Computed values

## Zn₂MgTe₃ [Cmc2₁], wavelength: 248
HSE06 with independent particles results
optical absorption coefficient at 248 nm (HSE06 bands): 99.83 per μm
independent-particle optical dielectric constant from the HSE06 band structure: 6.22